Calculated properties

## O-covered Mo(110) (0.50 ML, threefold sites, 2×1), surface Mo atom (bonded to H, O and 10 Mo; 1.1 Å below the adsorbate-free surface's top heavy atom) beside intact adsorbed SiH4, surface coverage 0.89 nm⁻²
r2SCAN on r2SCAN+rVV10 geometries results
remark: at best metastable, as a reacted form is lower
initial-state Bader charge of Mo (no core hole): 0.42 e
net Bader charge of the core-ionized molybdenum atom, core-hole charge included: -0.02 e